Crystal & Space group & Case & Method & Result \\
\hline
bixbyite In2O3 & Ia-3, #206 & substitutional Nb impurity at the In site (NbIn), on the 24d site with 6 O neighbours at a mean 2.19 Å & HSE06 hybrid DFT & distance from the Nb atom to its nearest neighbour, O (charge +2) 1.94 Å; displacement of the Nb atom from the lattice site (charge +2) 0.03 Å \\
HfO2 & Pca21 & Nb on Hf's site & HSE06 hybrid DFT & distance from the Nb atom to its nearest neighbour, O (charge +1) 1.89 Å; displacement of the Nb atom from the lattice site (charge +1) 0.02 Å; distance from the Nb atom to its nearest neighbour, O (charge 0) 2.03 Å; displacement of the Nb atom from the lattice site (charge 0) 0.03 Å; distance from the Nb atom to its nearest neighbour, O (charge -1) 2.12 Å; displacement of the Nb atom from the lattice site (charge -1) 0.05 Å \\
α-SnO & P4/nmm & Nb on Sn's site & DD-RSH-CAM & distance from the Nb atom to its nearest neighbour, O (charge +2) 1.94 Å; displacement of the Nb atom from the lattice site (charge +2) 0.33 Å; distance from the Nb atom to its nearest neighbour, O (charge +1) 1.95 Å; displacement of the Nb atom from the lattice site (charge +1) 0.43 Å \\
rutile SnO2 & P42/mnm & Nb on Sn's site & DD-RSH-CAM & distance from the Nb atom to its nearest neighbour, O (charge +1) 1.98 Å; displacement of the Nb atom from the lattice site (charge +1) 0.00 Å; distance from the Nb atom to its nearest neighbour, O (charge 0) 2.03 Å; displacement of the Nb atom from the lattice site (charge 0) 0.01 Å \\
β-Ga2O3 & C2/m, #12 & substitutional Nb impurity at the Ga site (NbGa), on the 4i site with 6 O neighbours at a mean 2.00 Å & HSE06 hybrid DFT & distance from the Nb atom to its nearest neighbour, O (charge +2) 1.89 Å; displacement of the Nb atom from the lattice site (charge +2) 0.09 Å; distance from the Nb atom to its nearest neighbour, O (charge +1) 1.97 Å; displacement of the Nb atom from the lattice site (charge +1) 0.03 Å \\
rutile (TiO2) & - & substitutional Nb impurity at the Ti site (NbTi) & r2SCAN meta-GGA & distance from the Nb atom to its nearest neighbour, O (charge 0) 1.92 Å; displacement of the Nb atom from the lattice site (charge 0) 0.06 Å \\
A-La2O3 & - & substitutional Nb impurity at the La site (NbLa) & DD-RSH-CAM & distance from the Nb atom to its nearest neighbour, O (charge -2) 1.89 Å; displacement of the Nb atom from the lattice site (charge -2) 0.70 Å \\
α-Al2O3 & R-3c, #167 & substitutional Nb impurity at the Al site (NbAl) & HSE06 hybrid DFT & distance from the Nb atom to its nearest neighbour, O (charge -1) 2.10 Å; displacement of the Nb atom from the lattice site (charge -1) 0.02 Å \\